DFT results

Calculations on Al2Cl2IBr3 in P1, #1 with HSE06+D3(BJ) yield a formation enthalpy of -1.47 eV/atom.

Calculations on B19 TiPt (uniaxially strained by +1.5% along [001]) with PBEsol+DMFT yield a maximum long-time d-shell magnetic moment in the paramagnetic phase of 0.213 μB, a largest instantaneous d-shell magnetic moment of 1.613 μB and a quasiparticle mass renormalization of 1.201.